At the r2SCAN+rVV10 level, Bi2 Te5 W1 (space group P1̄) shows a crystal density of 7.66 g/cm^3, a formation energy ΔE_cp relative to the most competing phases of 45 meV atom⁻¹, an energy of cohesion of 3.42 eV per atom and a N(E_F) of 0.12 per eV per atom.
According to r2SCAN+rVV10, Cu1 O5 Ru1 (space group P2/m) has a crystal density of 5.35 g/cm^3, a formation energy ΔE_cp relative to the most competing phases of 41 meV atom⁻¹, an energy of cohesion of 4.34 eV per atom and a N(E_F) of 0.20 per eV per atom.
At the r2SCAN meta-GGA level, In1 Nb1 Sn1 (space group P2/m) (non-spin-polarized) shows a crystal density of 8.38 g/cm^3, an energy of cohesion of 3.99 eV per atom and a N(E_F) of 0.725 per eV per atom.
At the r2SCAN+rVV10 level, C1 Ge1 (space group P2₁/m) shows a crystal density of 4.33 g/cm^3, a formation energy ΔE_cp relative to the most competing phases of 54 meV atom⁻¹, an energy of cohesion of 5.83 eV per atom and a N(E_F) of 0.01 per eV per atom.
At the r2SCAN meta-GGA level, Ca4P2Se (space group Cmcm) shows a crystal density of 2.62 g/cm^3, a formation energy ΔE_cp relative to the most competing phases of 58 meV atom⁻¹ and an energy of cohesion of 4.08 eV per atom.
According to r2SCAN meta-GGA, Au3 Ge1 K1 S4 (space group P2₁2₁2₁) has a crystal density of 5.91 g/cm^3 and an energy of cohesion of 3.48 eV per atom.
At the r2SCAN+U level, Mg1 O6 Si1 Y2 (space group P2₁/c) shows a crystal density of 5.24 g/cm^3.
At the r2SCAN meta-GGA level, B1 Y4 (space group P3̄1m) shows a crystal density of 4.40 g/cm^3, a formation energy ΔE_cp relative to the most competing phases of 58 meV atom⁻¹, an energy of cohesion of 4.67 eV per atom and a N(E_F) of 0.74 per eV per atom.
At the r2SCAN+rVV10 level, Au2 Ir2 Te5 (space group Pm) shows a crystal density of 10.97 g/cm^3, a formation energy ΔE_cp relative to the most competing phases of 27 meV atom⁻¹, an energy of cohesion of 4.15 eV per atom and a N(E_F) of 0.22 per eV per atom.
According to r2SCAN+U, Ge1 Ni3 O5 (space group R3̄m) has a crystal density of 6.15 g/cm^3 and a formation energy ΔE_cp relative to the most competing phases of -2 meV atom⁻¹.
According to r2SCAN+U, Ge1 Ni1 O4 Zn1 (space group P4₁22) has a crystal density of 6.09 g/cm^3.
According to HSE06 hybrid DFT, Mn1 O6 Os2 (space group P4₂/mnm) has a crystal density of 9.26 g/cm^3 and a formation energy ΔE_cp relative to the most competing phases of 12 meV atom⁻¹.
At the r2SCAN+rVV10 level, Bi1 O5 Ru2 (space group P2₁/m) shows a crystal density of 8.71 g/cm^3, a formation energy ΔE_cp relative to the most competing phases of 177 meV atom⁻¹ and an energy of cohesion of 4.83 eV per atom.
According to r2SCAN meta-GGA, Be2 Cu2 Ge1 O5 (space group P2₁/m) has a crystal density of 5.46 g/cm^3, a formation energy ΔE_cp relative to the most competing phases of 70 meV atom⁻¹ and an energy of cohesion of 5.18 eV per atom.
At the r2SCAN+rVV10 level, Cl2 P5 S32 Sc3 Si3 Zr5 (space group P1) shows a crystal density of 2.82 g/cm^3, a formation energy ΔE_cp relative to the most competing phases of 29 meV atom⁻¹ and an energy of cohesion of 4.66 eV per atom.
According to r2SCAN meta-GGA, Si1 Ta1 (space group C2/m) has a crystal density of 11.27 g/cm^3, a formation energy ΔE_cp relative to the most competing phases of 129 meV atom⁻¹, an energy of cohesion of 6.76 eV per atom and a N(E_F) of 0.26 per eV per atom.